Calculations on cubic LiTaIrAl(110) (F-43m) (19.4 Å film) with r2SCAN meta-GGA yield a γ_surf of 2.5 J/m2.
Calculations on a neutral scandium vacancy (13-fold site) in tetragonal MgSc3Au2 (P4/mmm) (54-atom cell) with r2SCAN meta-GGA yield a DOS within ~0.4 eV of EF of 0.747 states/eV per atom.